Within r2SCAN+rVV10, CuBr (110) with an As (0001) overlayer is found to have a smallest cross-interface atomic separation of 2.29 Å and an interfacial dipole shift of -0.46 eV.
GeSe (100) with a TiC (100) overlayer was studied in r2SCAN+rVV10, where its smallest cross-interface atomic separation equals 2.81 Å and its interfacial dipole shift equals 0.08 eV.